First-principles data

triclinic Cs$_{4}$(HSeO$_{4}$)(HSO$_{4}$)$_{3}$ [P1, #1] was studied in r²SCAN, where its mean Bader basin volume (Cs) equals 36.2 Å³, its mean Bader basin volume (H) equals 1.4 Å³, its mean Bader basin volume (Se) equals 8.9 Å³, its mean Bader basin volume (S) equals 3.8 Å³ and its mean Bader basin volume (O) equals 18.3 Å³.